Simulation summary

formula	space group	method	result
Ga5AlPSb5	P3m1	PET-OMat-S (machine-learned potential)	elastic constant C44 24.25 GPa; Poisson's ratio (Hill average) 0.251; Vickers hardness (empirical estimate) 4.268 GPa; longitudinal speed of sound in a polycrystal 4.156 km/s; transverse speed of sound in a polycrystal 2.396 km/s; elastic Debye temperature 259.2 K
Tl2LiAgThO4	Cm	PBEsol	electron effective mass 0.45 m_e
CsKRb2Te2	P-3m1	PBEsol	volume 41.5 Å³/atom
CuAl2PS2	I-4m2	r2SCAN	lowest optical phonon at the zone centre (negative if imaginary) 88.77 cm⁻¹; mean lattice thermal conductivity at 300 K 10.77 W/(m K); lattice thermal conductivity across the c axis at 300 K 12.81 W/(m K); mean lattice thermal conductivity at 300 K with a single isotope of each element 10.82 W/(m K)